Calculated properties

r2SCAN predicts that Ca2Pt2Ge [C2/c] has a density of 8.57 g/cm3, an E_hull (compound itself excluded from the hull) of -24 meV atom⁻¹, an E_coh of 4.91 eV atom⁻¹ and a N(E_F) of 0.46 per eV per atom.